Calculated properties

A small electron polaron in Mg$_3$WN$_4$ in Pmn2$_1$, #31 was studied in DFT (r2SCAN), where its trapping energy E$_{trap}$ equals 0.37 eV, its depth of the level below the bottom of the conduction band equals 1.06 eV and its lattice distortion energy equals 0.69 eV. The Zn$_{Rh}$ defect in ZnRhF$_5$ in C2/c, #15 was studied in r2SCAN with HSE06 band edges (remark: further charges may be stable), where its ZPL energy for electron capture by the 0 charge state equals 2.12 eV, its lattice relaxation energy for electron capture by the 0 charge state equals 0.82 eV, its ⟨ħω⟩ (e⁻ capture, initial q = 0) equals 65 meV, its S (Huang–Rhys, lower bound) for e⁻ capture at q = 0 equals 12.6, its classical barrier for electron capture by multiphonon emission at a center of charge 0 equals 0.51 eV and its emission peak energy for radiative electron capture in charge state 0 equals 1.30 eV. Within DFT (r2SCAN), K$_3$AuSn$_4$(010) surface in Pmmn, #59 (top layer K, then Sn, from the bulk band edges) (remark: The ionisation energy lies outside the usual range, so it may be wrong) is found to have a VBM depth below vacuum of 1.70 eV. The La$_{Sr}$ defect in Sr$_2$TbAlSe$_5$ in Cmc2$_1$, #36 (site 4a at 0 0.12 0, in the growth that favours it most) was studied in r2SCAN+rVV10 with HSE06 band edges (remark: further charges may be stable), where its defect formation energy at mid-gap equals -0.50 eV. Within DD-RSH-CAM, N vacancy in YSc5N6 in C2/m (site 4i at 0.26 0 0.74) is found to have a (+3/+2) charge transition level above the VBM of 0.10 eV and a (+3/+2) charge transition level below the CBM of 0.87 eV. The (20-1) surface of Ba2Bi2O2S3 in C2/m (ending in S over Bi, from the bulk band edges) was studied in r2SCAN+rVV10, where its electron affinity equals 3.16 eV. Within r2SCAN with HSE06 band edges, interstitial S in HfOS in P213 (in the growth that favours it most) is found to have a charge-state +2 formation energy (E$_F$ at the VB maximum) of 2.37 eV, a charge-state +1 formation energy (E$_F$ at the VB maximum) of 3.16 eV, a charge-state 0 formation energy (E$_F$ at the VB maximum) of 3.73 eV, a charge-state -1 formation energy (E$_F$ at the VB maximum) of 7.57 eV and a charge-state -2 formation energy (E$_F$ at the VB maximum) of 9.81 eV. Within DFT (r2SCAN), NiAs-type PtBi(0001) surface (top layer half a layer of Bi, then Pt) is found to have a work function Φ of 4.46 eV. A neutral O vacancy in IrO2 in P42/mnm (O-rich) was studied in DFT (r2SCAN), where its formation energy of the unrelaxed defect equals 4.13 eV and its net magnetic moment change Δμ equals 0.0 μ_B. Within DFT (r2SCAN), Sc$_7$Ga$_3$N$_2$(100) surface in Cmmm, #65 (top layer Sc$_7$Ga$_3$N$_2$, then Sc$_7$Ga$_3$N$_2$) is found to have a specific surface energy of 1.36 J/m2. A disordered solid solution of V$_x$Ti$_{1-x}$O$_2$ (x = 0.25) in C2/m, #12 was studied in r2SCAN+U, where its V/N equals 11.8 Å3/atom. Within r2SCAN with HSE06 band edges, Mg on Er's site in Er3CuSnS7 in P63 (remark: further charges may be stable) is found to have an emission FWHM at 300 K for electron capture in charge state 0 of 0.34 eV. The V$_{O}$ defect in rhombohedral LaAlO$_3$ (in the growth that favours it most) was studied in r2SCAN with HSE06 band edges (remark: further charges may be stable), where its defect formation energy at mid-gap equals -1.04 eV. The (100) surface of Sr2Bi2O5 in P21/m (ending in O over Bi, from the bulk band edges) was studied in DFT (r2SCAN), where its VBM depth below vacuum equals 5.22 eV. Within DFT (r2SCAN), the V$_{La}$[0] defect in LaRuSn$_3$ in Pm$\bar{3}$n, #223 (site 2a at 0 0 0, La-rich) is found to have a formation energy of the unrelaxed defect of 1.93 eV and a net magnetic moment change Δμ of 0.0 μ_B. Within r2SCAN+rVV10 with HSE06 band edges, Sm on Pt's site in Rb2Pt3S4 in Fmmm (site 8e at 0.25 0.25 0) is found to have a 0–0 transition energy for hole capture starting from charge state 0 of 1.55 eV, a lattice reorganization energy λ (h⁺ capture, initial q = 0) of 0.17 eV, a free-to-bound emission peak (radiative hole capture, initial q = 0) of 1.38 eV and a full width at half maximum of the emission band at 300 K for hole capture at charge 0 of 0.22 eV. Heusler Co$_2$TiAl(100) surface (top layer half a layer of Co, then TiAl) was studied in DFT (r2SCAN), where its work function Φ equals 4.29 eV. Within r2SCAN+rVV10, Cu$_2$ZnSnTeSe$_3$(110) surface in Cm, #8 (top layer half a layer of Zn, then Se and, on the other side, top layer half a layer of Zn, then Te) is found to have an average surface energy of 0.61 J/m2 and a mean tensile surface stress averaged over in-plane directions of 0.0 N/m. The F$_{O}$ defect in Hf$_7$ZrO$_{16}$ in P1, #1 (site 1a at 0.19 0.55 0.4) was studied in r2SCAN with HSE06 band edges, where its 0–0 transition energy for hole capture starting from charge state 0 equals 5.07 eV, its lattice reorganization energy λ (h⁺ capture, initial q = 0) equals 0.91 eV, its avg. phonon energy (h⁺ capture at q = 0) equals 67 meV, its HR factor S, lower limit (h⁺ capture, charge state 0) equals 13.6, its classical NMP hole-capture barrier (initial charge state 0) equals 4.74 eV and its free-to-bound emission peak (radiative hole capture, initial q = 0) equals 4.16 eV. Within r2SCAN with HSE06 band edges, the Cl$_{O}$ defect in apatite-type Sr$_5$V$_3$O$_{12}$F (site 12i at 0.09 0.34 0.57) (remark: further charges may be stable) is found to have an unpaired electron count at charge +1 of 0.00 and an unpaired electron count at charge 0 of 1. The (210) surface of NbIrGe in Pnma (ending in Ge over Nb) was studied in DFT (r2SCAN), where its specific surface energy equals 1.94 J/m2. The (0001) surface of beta-V2N in P-31m (ending in half a plane of N over 3 V) was studied in DFT (r2SCAN), where its surface relaxation Δz of the outer N atoms (relative to the slab center, outward positive) equals -0.28 Å. LaScNi$_2$Ga$_2$(10$\bar{1}$0) surface in P$\bar{3}$m1, #164 (top layer half a layer of LaSc, then NiGa) was studied in DFT (r2SCAN), where its average surface energy equals 1.60 J/m2 and its mean tensile surface stress averaged over in-plane directions equals 0.9 N/m. Within r2SCAN+rVV10 with HSE06 band edges, Ga vacancy in CuAu-ordered Ga2SbAs in P-4m2 (remark: further charges may be stable) is found to have a (+1/-1) charge transition level above the VBM of 0.04 eV, a (+1/-1) charge transition level below the CBM of 0.63 eV, a (-1/-2) charge transition level above the VBM of 0.47 eV and a (-1/-2) charge transition level below the CBM of 0.19 eV.